Task: estimate the DFT-r2SCAN result for wurtzite-stannite Cu2ZnGeS4 (Pmn2_1).
Answer: V/N 18.5 Å^3/atom

Task: estimate the DFT-r2SCAN result for ThAlGeSi (P-3m1).
Answer: V/N 21.8 Å^3/atom

Q: What does r²SCAN+rVV10 give for LaIrAs (I4_1md)?
A: The V/N is 21.9 Å^3/atom.

Q: What does r²SCAN+rVV10 give for Ba2ZnCl6 (P2_1)?
A: The V/N is 27.0 Å^3/atom.